According to DFT (PBEsol), MgRuCo2C [P4/mmm] (-3% biaxial strain in the (001) plane) has an out-of-plane strain normal to (001) of 1.244 %.
At the r²SCAN+D3(BJ) level, SmS2 [P4/nmm] (remark: doubtful: it includes the strain energy of another functional's geometry) shows a formation energy from the elements of -1.91 eV atom⁻¹.